Simulation summary

Compound & Space group & System & Method & Remark & Result \\
\hline
ClF$_3$/Cu$_2$O(111) adsorption system with a bare substrate & - & coverage 0.81 per nm², reacted: split into Cl (on Cu) and 3 × F (on Cu), 3 Cl-F bonds opened & r2SCAN+rVV10 & the gap nearly closes, so it's sensitive to the cell and method; distant slab atoms move, so it may depend on the cell's size; the surface is metastable, as it has a lower form & shortest bond from adsorbate Cl to surface Cu 2.15 Å; shortest bond from adsorbate F to surface Cu 1.79 Å \\
TiN(111), with a full layer of NH in the places of the next N & - & reaction N-TiBr3* + NH3 → N-TiBr2(NH2)* + HBr (co-reactant's ligand exchange; following N-H* + TiBr4 → N-TiBr3* + HBr; the grafted Ti is bonded to one N and two NH of the surface), 0.93 nm² cell & r2SCAN+rVV10 & not checked against measurements & adsorption energy before reaction (negative if bound) -0.71 eV; reaction energy (from the separated reactants to the separated products) 1.22 eV; reaction energy (from the separated reactants to the separated products, at the best site found) 0.99 eV; reaction energy (from the separated reactants to the adsorbed products, before desorption) 0.94 eV; desorption energy of the gaseous product 0.28 eV \\
Ru(10-10) at a terrace loading of 1.1 F/nm² & - & etch step *RuO2 + *F → RuO2F(g) (the Ru is an adatom, and takes F from the terrace), A = 0.92 nm² per surface cell & r2SCAN+rVV10 & its electronic state is in doubt; r2SCAN+rVV10's magnetism here may be an artefact & Ru-F distance at the transition state (a bond that the reaction forms) 1.94 Å; Ru-F distance at the transition state (a bond that the reaction breaks) 5.09 Å; lower bound on the transition state's imaginary frequency 83 cm-1 \\
the reaction SiF3* → SiF2* + F* on Si-terminated HfSi(210) (axes b < c < a) & - & - & rev-vdW-DF2 & this method missed its lab check & activation barrier from the adsorbed reactant 0.27 eV \\
InGaZnO4 (R3m) with Te on 11.1% of the In sites (1.4×10²¹ cm⁻³) & - & crystal with Ga and Zn in separate layers, periodic array of neutral dopants, at the undoped r2SCAN lattice, site symmetry m, no spin-orbit coupling & r²SCAN & the same calculation in HSE06 missed its lab check; another form is close in energy, and other methods may prefer it & optical effective mass along c (undoped host with as many electrons in rigid bands) 0.519 m_e; optical effective mass perpendicular to c (undoped host with as many electrons in rigid bands) 0.444 m_e \\
amorphous InGaZnO4 of low density (5.24 g/cm³) & - & O atom (bonded to 2 In and 1 Ga; 2.96 Å from the defect) at an O vacancy with one H 2.6 Å away (charge -1; as H on metal; the missing O was bonded to 2 In and 2 Zn; the metals nearest to the vacant site are In at 1.6 Å, In at 2.0 Å, Zn at 2.2 Å, Zn at 2.3 Å and Ga at 3.4 Å) & r²SCAN & not checked against measurements; a learned potential made the glass; metals trap two of the electrons, and in HSE06 such forms are almost never as stable as charge +1; without the cell's charged background, about 0.2 eV higher per unit of positive charge; with the core hole its sign may differ & initial-state O 1s binding-energy shift (relative to its element's mean in the defect-free film) -0.07 eV; initial-state O 1s binding-energy shift (relative to the same atom without the defect) -0.07 eV \\
dissociation of adsorbed SiH$_2$Cl$_2$ into SiHCl$_2$* and H* on Ni-terminated δ-Ni$_2$Si(100) (lattice parameters b < a < c) bearing 5.7 Cl atoms per nm² & - & lateral cell area: 1.05 nm² & r2SCAN+rVV10//rev-vdW-DF2 & the same calculation in rev-vdW-DF2 missed its lab check on clean surfaces' barriers; the layer rearranges into a higher form than its reference, and a lower one may exist & activation barrier from the adsorbed reactant 0.38 eV; reverse activation barrier from the separately adsorbed products 0.63 eV \\
rhombohedral AlLaO$_3$ & - & Hf–vacancy complex (Hf$_{Al}$–Vac$_{Al}$), charge -2, atom: Hf with 6 O at 1.96 to 2.03 Å, part of the defect & PBEsol ΔSCF on r2SCAN geometries & such values missed their lab check, which had only other elements; the frozen core may make Hf's shifts 10 to 20% too large & core-level Hf 4f binding-energy shift (relative to Hf on Al's site at charge +1) -0.51 eV \\
HfZrO4 & Pc & Ag on Hf's site, net spin 1 μB at charge 0 and 0 μB at charge -1 & HISS & such values missed their lab check & relaxation energy (charge 0, from the geometry of charge -1) 1.14 eV; Huang Rhys factor (charge 0, from the geometry of charge -1) 26; effective phonon energy (charge 0, along the 0/-1 configuration coordinate) 37 meV; relaxation energy (charge -1, from the geometry of charge 0) 1.45 eV; Huang Rhys factor (charge -1, from the geometry of charge 0) 32; effective phonon energy (charge -1, along the 0/-1 configuration coordinate) 41 meV \\
Si$_3$H$_8$* dissociation into SiH$_3$SiH$_2$SiH$_2$* and H* on the Si-terminated (112) surface of tetragonal MoSi$_2$ with 8.1 preadsorbed Cl atoms per nm² & - & lateral cell area: 1.24 nm² & harmonic transition-state theory on rev-vdW-DF2 & this method missed its lab check on clean surfaces' barriers; the layer has a lower arrangement that the search missed; the surface itself rearranges; the layer rearranges into a higher form than its reference, and a lower one may exist; may include a further rebuilding of the surface & log10 of the reaction probability per collision from the gas (300 °C, if the layer doesn't block it) -14.4 \\
Si$_2$H$_6$* dissociation into SiH$_3$SiH$_2$* and H* on the Si-terminated (112) surface of tetragonal WSi$_2$ with 16.9 preadsorbed F atoms per nm² & - & lateral cell area: 1.24 nm² & RPBE//rev-vdW-DF2 & not checked against measurements; the surface itself rearranges; the layer rearranges into a lower form than its reference; the layer has a lower arrangement that the search missed; may include a further rebuilding of the surface & reaction energy (each species adsorbed separately) 1.17 eV \\
amorphous multicomponent oxide with In, Ga and Zn cations in a mole ratio of 3:1:1 & - & In atom (bonded to 5 O at 2.07 to 2.32 Å), non-defective cell, melt-quench realization 8 & LAK on r2SCAN geometries & such values missed their lab check, which had only other elements; a learned potential made the glass & quadrupole coupling C_Q of ¹¹⁵In 217 MHz \\
MgO & Fm-3m & Ga on Mg's site next to Li on Mg's site, in its lowest form at each charge & HSE06 & the supercell may bias an open shell's anisotropy; not checked against measurements & slope of the formation energy with tensile biaxial strain in the (001) plane (charge +1, Fermi level at the valence band top, minimum over orientations) 2 meV/%; slope of the formation energy with tensile biaxial strain in the (001) plane (charge +1, Fermi level at the valence band top, maximum over orientations) 22 meV/%; slope of the formation energy with tensile strain under uniaxial stress along [110] (charge +1, Fermi level at the valence band top, minimum over orientations) -5 meV/%; slope of the formation energy with tensile strain under uniaxial stress along [110] (charge +1, Fermi level at the valence band top, maximum over orientations) 12 meV/% \\
the gas-phase addition MoO2Cl2 + HCOOH → MoO(HCOO)(OH)Cl2 & - & - & ωB97X-D3(BJ) & - & activation entropy at 298 K and 1 bar (from separated reactants, singlet path) -181.8 J/(mol K); zero-point contribution to the activation enthalpy (from separated reactants, singlet path) 1.9 kJ/mol \\
S on Si's site near the interface of pseudomorphic Si0.75Ge0.25 on Si(001) & - & 2.1 Å into the Si0.75Ge0.25 from interface 1, at a site bonded to 4 Si, Fermi level at the VBM of Si0.75Ge0.25, against orthorhombic S8 and Si & r²SCAN & one site in one model; not checked against measurements & formation energy (charge +2) 1.15 eV; formation energy (charge +1) 1.16 eV; formation energy (charge 0) 1.53 eV \\
gas-phase protolysis Co(tmeda)Cl2 + H2O2 → Co(tmeda)(OOH)Cl + HCl & - & tmeda: tetramethylethylenediamine & collision-limit rate theory on r2SCAN-D4//ωB97X-D3(BJ) & the same calculation in ωB97M-V missed its lab check on rates; no saddle was found, and the real rate may be far lower & log10 of an upper bound on the rate constant in cm³ molecule⁻¹ s⁻¹ (100 °C, high-pressure limit) -17.6; log10 of an upper bound on the rate constant in cm³ molecule⁻¹ s⁻¹ (200 °C, high-pressure limit) -15.9; log10 of an upper bound on the rate constant in cm³ molecule⁻¹ s⁻¹ (300 °C, high-pressure limit) -14.9; log10 of an upper bound on the rate constant in cm³ molecule⁻¹ s⁻¹ (400 °C, high-pressure limit) -14.1 \\
amorphous Ga-Zn oxide (Ga:Zn = 2:1) & - & O atom (bonded to 2 Ga and 1 Zn; 3.41 Å from the defect) at interstitial H (charge +1; as a hydroxyl; nearest metals Ga at 2.3 Å, Ga at 2.6 Å, Ga at 2.7 Å, Ga at 3.1 Å and Ga at 3.3 Å) & LAK on r2SCAN geometries & such values missed their lab check; a learned potential made the glass; includes a lasting rearrangement of the glass & quadrupole coupling C_Q of ¹⁷O 5.33 MHz \\
MoF$_4$ + SiCl$_3$F abstraction channel of the gas-phase MoF$_5$ + SiCl$_3$ reaction & - & - & collision theory for hard spheres 5 Å across & not checked against measurements; no saddle was found, and the real rate may be far lower; one step's saddle wasn't found in DFT & log10 of an upper bound on the rate constant in cm³ molecule⁻¹ s⁻¹ (100 °C, high-pressure limit) -9.6; log10 of an upper bound on the rate constant in cm³ molecule⁻¹ s⁻¹ (200 °C, high-pressure limit) -9.6; log10 of an upper bound on the rate constant in cm³ molecule⁻¹ s⁻¹ (300 °C, high-pressure limit) -9.5; log10 of an upper bound on the rate constant in cm³ molecule⁻¹ s⁻¹ (400 °C, high-pressure limit) -9.5 \\
GaEt3 adsorbed on fluorinated bixbyite Y2O3(111), with 3.1 bridging F per nm² & - & molecular adsorption, coverage 0.52 nm⁻² & rev-vdW-DF2//r2SCAN+rVV10 & not checked against measurements & adsorption energy (negative if bound) -1.54 eV \\
vacant O site near the interface of orthorhombic-phase HfO$_2$(100) on amorphous Al$_2$O$_3$ & - & d = 1.0 Å from interface 2 into a-Al$_2$O$_3$, first shell 2 Al / 1 Hf & HSE06 & one site in one model; this method missed its lab check & isotropic Al-27 hyperfine coupling of the atom with the most spin (charge state +1) 618.5 MHz \\
gaseous InMe3(C2H4) & - & name: (ethylene)trimethylindium & binary-encounter-Bethe (BEB) theory on G0W0 levels//ωB97X-D3(BJ) & not checked against measurements & electron energy at the peak of the ionization cross section 72 eV \\
hexagonal La2O3 & P-3m1 & C on La's site, net spin 1 μB at charge 0 and 0 μB at charge -1, in a metastable form at charge 0 & DD-r2SCAN & it has rearranged away from the named sites; one charge is never the lowest (negative U); one vibration describes it poorly; such values missed their lab check & Huang Rhys factor (charge 0, from the geometry of charge -1) 55; effective phonon energy (charge 0, along the 0/-1 configuration coordinate) 33 meV; Huang Rhys factor (charge -1, from the geometry of charge 0) 40; effective phonon energy (charge -1, along the 0/-1 configuration coordinate) 47 meV \\
Mo(110)-(2×1)-O with O in threefold hollows at half-monolayer coverage & - & gain peak (mostly the C-H stretch of CH3 bonded to N; the higher in wavenumber of 2 such) in the infrared difference spectrum (after less before, reacting groups only, field normal to the surface, 20 cm-1 line width) of the step SiMe3(NMe2) → SiMe3* + NMe2*, A$_{cell}$ = 1.1 nm² & r2SCAN+rVV10 & such values missed their lab check in r2SCAN+rVV10; the product may have lower forms & harmonic wavenumber 2995 cm-1 \\
polar orthorhombic (Pca21) Hf0.75Zr0.25O2 with Al on 6.25% of the cation sites and compensating vacancies on 1.56% of the O sites & - & stress-free, one quasi-random Hf23Zr7Al2O63 cell & HSE06 & not checked against measurements & mean optical permittivity 4.39 \\
rhombohedral CoPtO$_2$ & R-3m & delafossite structure, in shear on (0001) along [01-10], other stresses relaxed & PBEsol & - & true shear stress (at 21% shear strain) 18.5 GPa; true shear stress (at 24.5% shear strain) 21.8 GPa; true shear stress (at 28% shear strain) 25.0 GPa; true shear stress (at 31.5% shear strain) 27.9 GPa; true shear stress (at 35% shear strain) 29.4 GPa; true shear stress (at 36.8% shear strain) 29.0 GPa \\
Be-doped tetragonal (P42/nmc) HfO$_2$ with Be on 3.12% of cation sites and compensating vacancies on 1.56% of O sites & - & epitaxially strained to the (111) plane of the polar phase at -2% biaxial strain, in its own lowest-energy orientation, single Hf$_{31}$BeO$_{63}$ SQS & r2SCAN+rVV10 & not checked against measurements; the tetragonal cell is distorted, and is tetragonal only on average & shortest edge of the pseudocubic cell 5.064 Å; middle edge of the pseudocubic cell 5.064 Å; longest edge of the pseudocubic cell 5.116 Å \\
gas-phase dissociative ionization e⁻ + AlMe2(StBu) → AlMe2⁺ + StBu + 2 e⁻ & - & - & CCSD(T)//ωB97X-D3(BJ) & not checked against measurements & thermochemical threshold energy at 0 K 10.19 eV \\
diamond cubic Si & Fd-3m & Au on Si's site next to Se on Si's site, charge +2, spin 1/2, about Cs symmetry, nucleus: Si with 4 Si at 2.34 to 2.37 Å, 6.08 Å from the atom with the most spin, mean of 2 alike & PBEsol on HSE06 geometries & the isotropic part lacks core polarization & isotropic ²⁹Si hyperfine coupling a -12.5 MHz; axial ²⁹Si hyperfine coupling b (A∥ = a + 2b) -4.16 MHz \\
chlorine-doped c-ZnS (F-43m) (Cl on 6.25% of S sites, 1.6×10²¹ Cl atoms per cm³) & - & neutral dopants on a regular lattice, r2SCAN cell of the dopant-free crystal, SOC off & r²SCAN & the same calculation in HSE06 missed its lab check & calculated change in the band gap on doping (between the host-like band edges) -0.040 eV \\
orthorhombic Si$_2$CN$_4$ & Aea2 & Ru substituting for C (Ru$_{C}$) & HSE06 & - & zero phonon line (electron capture at charge 0) 2.95 eV; relaxation energy (electron capture at charge 0) 1.40 eV; mean phonon energy (electron capture at charge 0) 57 meV; lower bound on the Huang Rhys factor (electron capture at charge 0) 24.7; classical barrier to nonradiative capture (electron capture at charge 0) 0.43 eV; emission peak if radiative (electron capture at charge 0) 1.55 eV \\
(111) surface of iridium with 25% of its fcc hollows occupied by oxygen in a 2×2 superstructure & - & Ta atom (bonded to 5 F, and to O of the surface) of intact adsorbed TaF5, adsorbate coverage of 0.98 per nm² & PBEsol ΔSCF on r2SCAN+rVV10 geometries & its lab check passed, but had no case like this; its calibration, in a metal, may not carry over; a bond of the surface opens; less sure for a transition metal in a compound & core-level Ta 4f7/2 binding energy (from the Fermi level, calibrated to one measured line) 25.15 eV \\
gaseous TaClBr4 & - & name: tetrabromochlorotantalum & CCSD(T)//ωB97X-D3(BJ) & not checked against measurements & vertical ionization energy 10.19 eV; adiabatic ionization energy (the cation is rearranged) 9.38 eV; vertical electron affinity 2.47 eV; adiabatic electron affinity 2.80 eV; anion vertical detachment energy 2.92 eV \\